Computed values

We ran r²SCAN+rVV10 on an adsorbed aluminum cluster of 3 atoms on single-layer MoSe2 (lowest-energy flat-lying configuration) and found that its min. d(Al–Al), intracluster is 2.64 Å, its shortest adsorbate–Se(surface) distance is 2.55 Å, its qB(cluster) is 1.07 e, its μ_spin(cluster), Hirshfeld is 0.5 μ_B and its adhesion energy from a single-point free-cluster reference at the supported geometry (positive if bound) is 1.47 eV.